First-principles data

formula	case	theory	remark	common logarithm of the forward reaction rate coefficient (per second, from the adsorbed state) at 250 °C
methylated amorphous SiO2 (a model of SiOCH), with 2.8 Si-CH3 and 1.4 OH per nm², carrying the product of O-H* + Mo(NtBu)2(NMe2)2 → O-Mo(NtBu)2(NMe2)* + HNMe2	reaction Mo(NtBu)2(NMe2)* + H2 → MoH(NtBu)(NHtBu)(NMe2)*, supercell area 1.45 nm², p_gas = 10 Pa	transition-state theory on rev-vdW-DF2//r²SCAN+rVV10	not checked against measurements; one patch of a glass that a learned potential made; the reference surface relaxed to a lower form; the slab may have a lower form; with estimated vibrations	-3.8